Calculated properties

With DFT (PBEsol), we obtain for the (100) face of ordered W0.5Mo0.5Si2 (space group C2/m) (film 15.7 angstroms in thickness) a density of states within about 0.2 eV of the Fermi energy of 0.309 states/eV per atom. With DFT-LDA, we obtain for the (11-20) face of PbSiGe2 (space group P3m1) (film 10.6 angstroms in thickness) a density of states within about 0.2 eV of the Fermi energy of 0.346 states/eV per atom. Calculations on the (010) face of IrPtO4 (space group Cmmm) (film 12.9 angstroms in thickness) with DFT (PBE) yield a density of states within about 0.2 eV of the Fermi energy of 0.598 states/eV per atom. With r2SCAN meta-GGA, we obtain for hcp lutecium a density of states within about 0.2 eV of the Fermi energy of 1.679 states/eV per atom and a ⟨vF⟩ of 2.986 10⁵ m/s. With r2SCAN meta-GGA, we obtain for the (111) surface of Nb (space group Im-3m) (17.9 Å film) (remark: doubtful) a density of states within about 0.2 eV of the Fermi energy of 1.299 states/eV per atom. With DFT (PBEsol), we obtain for RuCuAl2 (space group P4/mmm) a density of states within about 0.2 eV of the Fermi energy of 0.308 states/eV per atom and a ⟨vF⟩ of 6.494 10⁵ m/s. With optB88-vdW, we obtain for the (110) surface of RhNiAl2 (space group P4/mmm) (10.4 Å film) a density of states within about 0.2 eV of the Fermi energy of 0.464 states/eV per atom. With DFT (PBEsol), we obtain for a (11-20)-oriented film of TlPb (~10 Å slab cut parallel to {110} of the cubic parent structure, with Cd occupying the outermost Pb sites) a density of states within about 0.2 eV of the Fermi energy of 0.591 states/eV per atom. Calculations on the (110) face of AgSe (space group F-43m) (film 6.3 angstroms in thickness) with PW91 yield a density of states within about 0.2 eV of the Fermi energy of 1.397 states/eV per atom. Calculations on the (010) face of beta-tungsten diphosphide (film 16.7 angstroms in thickness) with DFT (PBE) yield a density of states within about 0.2 eV of the Fermi energy of 0.316 states/eV per atom. Calculations on Fe4Co (space group C2/m) with r2SCAN meta-GGA (remark: doubtful) yield a density of states within about 0.2 eV of the Fermi energy of 1.520 states/eV per atom. With DFT (PBE), we obtain for the (100) face of FeCoSi4 (space group C2/m) (film 12.3 angstroms in thickness) (remark: doubtful) a density of states within about 0.2 eV of the Fermi energy of 0.613 states/eV per atom. With DFT (PBEsol), we obtain for the (001) face of Ni3In2Bi2 (space group C2/m) (film 10.2 angstroms in thickness) a density of states within about 0.2 eV of the Fermi energy of 0.630 states/eV per atom. With rev-vdW-DF2, we obtain for an atomically thin sheet of LiFeI4 (space group C2/m) (2 monolayers) a density of states within about 0.2 eV of the Fermi energy of 0.944 states/eV per atom, a spin polarization near the Fermi level of -18.80 % and a highest spin moment of any atom of 3.413 μ_B. Calculations on MgCuAs (space group P4/nmm) with DFT (PBE) yield a density of states within about 0.2 eV of the Fermi energy of 0.068 states/eV per atom. Calculations on the (010) face of FeTeS (space group P21/c) (film 8.9 angstroms in thickness) with DFT (PBE) (remark: doubtful) yield a density of states within about 0.2 eV of the Fermi energy of 0.680 states/eV per atom. With DFT (PBEsol), we obtain for GdY5 (space group Amm2) a density of states within about 0.2 eV of the Fermi energy of 1.902 states/eV per atom, a spin polarization near the Fermi level of -0.92 % and a highest spin moment of any atom of 7.251 μ_B. Calculations on the (010) surface of Ni4GeSi (space group Pmn21) (10.0 Å film) with BLYP yield a density of states within about 0.2 eV of the Fermi energy of 0.613 states/eV per atom. With WC, we obtain for the (100) face of PtNiSi2 (space group Pmn21) (film 7.0 angstroms in thickness) a density of states within about 0.2 eV of the Fermi energy of 0.406 states/eV per atom. Calculations on an atomically thin sheet of ZrSeTe (space group P3m1) (5 monolayers) with DFT-LDA yield a density of states within about 0.2 eV of the Fermi energy of 0.262 states/eV per atom. With DFT (PBEsol), we obtain for the (001) face of Mo2Re (space group Fmmm) (film 6.6 angstroms in thickness) a density of states within about 0.2 eV of the Fermi energy of 1.206 states/eV per atom. Calculations on an atomically thin sheet of NiCrO4 (nickel(II) chromate) (space group C2/m) (1L) with DFT-LDA yield a density of states within about 0.2 eV of the Fermi energy of 0.595 states/eV per atom, a spin polarization near the Fermi level of 39.42 % and a highest spin moment of any atom of 1.414 μ_B. With r2SCAN meta-GGA, we obtain for the (001) face of PdAuSn6Bi2 (space group P2) (film 17.6 angstroms in thickness) (remark: doubtful) a density of states within about 0.2 eV of the Fermi energy of 0.410 states/eV per atom. With DFT (PBE), we obtain for a (110)-oriented film of CoSi2 (cobalt disilicide) (thickness ~10 Å, Mo replacing the outermost Co atoms) a density of states within about 0.2 eV of the Fermi energy of 0.521 states/eV per atom. With r2SCAN meta-GGA, we obtain for the (100) face of SrAuSi3 (space group I4mm) (film 4.4 angstroms in thickness) a density of states within about 0.2 eV of the Fermi energy of 0.477 states/eV per atom. Calculations on DyMn2Si2 (space group I4/mmm) with r2SCAN meta-GGA yield a density of states within about 0.2 eV of the Fermi energy of 0.836 states/eV per atom, a spin polarization near the Fermi level of -60.28 % and a highest spin moment of any atom of 4.738 μ_B. With rev-vdW-DF2, we obtain for NbW2S4Se2 (space group Cm) a density of states within about 0.2 eV of the Fermi energy of 0.344 states/eV per atom. With r2SCAN meta-GGA, we obtain for the (11-20) face of Ti3NbCN3 (space group R3m) (film 7.6 angstroms in thickness) a density of states within about 0.2 eV of the Fermi energy of 0.464 states/eV per atom. With r2SCAN meta-GGA, we obtain for GeSb2Se2Te2 (space group R-3m) a density of states within about 0.2 eV of the Fermi energy of 0.114 states/eV per atom. With DFT (PBEsol), we obtain for the (0001) face of HfNi3 (space group R-3m) (film 19.0 angstroms in thickness) a density of states within about 0.2 eV of the Fermi energy of 0.249 states/eV per atom. With DFT (PBEsol), we obtain for the (111) face of Pt (platinum) (film 6.9 angstroms in thickness) a density of states within about 0.2 eV of the Fermi energy of 2.212 states/eV per atom. With DFT (PBE), we obtain for the (100) surface of Ni2GeSi (space group P21) (13.7 Å film) a density of states within about 0.2 eV of the Fermi energy of 0.403 states/eV per atom.